| Compound | Symmetry | System | Method | Remark | Result |
|---|---|---|---|---|---|
| orthorhombic SnGe3S4Se4 | P222, No. 16 | - | r²SCAN+D3(BJ) | - | mean distance from Ge to its 4 nearest neighbours 2.287 Å |
| In2PBi | I-42d | (110) surface, 6.7 Å film | HISS+SOC | - | calculated band gap 0.63 eV |
| hexagonal Au2Sn3 | P6_3/mmc, No. 194 | (0001) surface, thickness t = 6.6 Å | r2SCAN | - | surface energy 0.56 J/m2 |
| tetragonal CaPt3P | I4mm, No. 107 | - | PBEsol | - | lowest optical phonon at the zone centre (negative if imaginary) 93.02 cm⁻¹ |
| Sc3RuPt2 | - | (10-10)-cut slab, approximately 12 Å thick, {211} in cubic notation, with iridium replacing the outermost platinum | vdW-DF-C09 | - | work function 3.28 eV |
| tetragonal RuNi4Ga5 | P4/mmm, No. 123 | - | PBEsol | - | elastic constant C33 240.7 GPa; elastic constant C44 93.56 GPa; Poisson's ratio (Hill average) 0.344; longitudinal speed of sound in a polycrystal 5.375 km/s; transverse speed of sound in a polycrystal 2.623 km/s; elastic Debye temperature 381.1 K |
| orthorhombic Ca2Cu4PtGe3 | C222, No. 21 | silicon atom occupying a germanium lattice site (4-fold site), 1 out of 9 | r2SCAN | - | substitution energy -0.04 eV |
| monoclinic Y3Ag8 | C2/m, No. 12 | (110) surface, thickness t = 7.6 Å | MS0 | doubtful: the cells may differ in a second way, such as a distortion that only some of them made, so their differences needn't come from the stated change | density of states within about 0.2 eV of the Fermi level 0.578 states/eV per atom |
| hexagonal K4Na2AsBi | P-6m2, No. 187 | - | HSE06 | - | calculated widest gap near the Fermi level 0.482 eV; calculated gap between filled and empty levels 0.482 eV |
| trigonal Ba2Ag6In | P-3m1, No. 164 | - | PBEsol | - | formation energy -0.17 eV/atom |
| tetragonal GaAl2N3 | I-4m2, No. 119 | neutral gallium on the nitrogen site (next to 2 Al and 2 Ga), calculated in a cell of 54 atoms | PBEsol | - | net spin moment of the cell 1.925 μB; largest spin moment on one atom 0.314 μB |
| monoclinic Mn2Au4Pd3 | C2/m, No. 12 | - | PBEsol | not the ground state | net magnetic moment 0.95 μB/atom |
| Pd3AuIn | Cmcm | (100) surface, 9.2 Å film | GAM | - | density of states within about 0.2 eV of the Fermi level 0.468 states/eV per atom |
| orthorhombic YGe3 | Cmcm, No. 63 | (110) surface, thickness t = 3.9 Å | HSE06 | - | density of states within about 0.2 eV of the Fermi level 0.397 states/eV per atom |
| rock-salt SnTe | - | platinum atom occupying a tin lattice site, 1 out of 16 | LMBJ | - | calculated gap between filled and empty levels 0.000 eV |
| orthorhombic Ta2NbVN4 | Pmm2, No. 25 | phosphorus atom occupying a nitrogen lattice site (next to 1 Nb, 3 Ta and 2 V), 1 out of 16 | MS1 | - | density of states within about 0.4 eV of the Fermi level 0.126 states/eV per atom |
| TaNb2Al | P4/mmm | (110) surface, 9.5 Å film | HSE06 | - | calculated band gap 0.00 eV |
| cubic FrCdCl3 | Pm-3m, No. 221 | neutral cadmium vacancy, calculated in a cell of 40 atoms | PBEsol | doubtful: the moment doesn't fit the electron count, so bands are partly filled on this k-mesh | net spin moment of the cell 0.746 μB; largest spin moment on one atom 0.053 μB |
| triclinic CuNb2O6 | P-1, No. 2 | - | MACE-MPA-0 (machine-learned potential) | not the ground state | lowest optical phonon at the zone centre (negative if imaginary) 111.6 cm⁻¹ |
| tetragonal AgCuAl2S4 | I-42m, No. 121 | - | PBEsol | - | calculated band gap 1.27 eV |
| hexagonal LaPtAs | P-6m2, No. 187 | (11-20) surface, thickness t = 4.3 Å | N12 | - | surface energy 1.15 J/m2 |
| hexagonal Zr3AlN2 | P6_3/mmc, No. 194 | carbon atom occupying a nitrogen lattice site, 1 out of 12 | HSE06 | - | density of states within about 0.4 eV of the Fermi level 0.359 states/eV per atom |
| tetragonal V2Ru | I4/mmm, No. 139 | neutral boron at an interstitial site, calculated in a cell of 27 atoms | r²SCAN+D3(BJ)-ATM | - | density of states within about 0.4 eV of the Fermi level 0.795 states/eV per atom |
| helvite (Be3Mn4Si3O12S) | - | - | PET-OMat-S (machine-learned potential) | not the ground state | shear modulus (Hill average) 44.25 GPa; Young's modulus (Hill average) 117.1 GPa; elastic constant C11 159.1 GPa; elastic constant C12 86.03 GPa; elastic constant C44 50.29 GPa; Poisson's ratio (Hill average) 0.323 |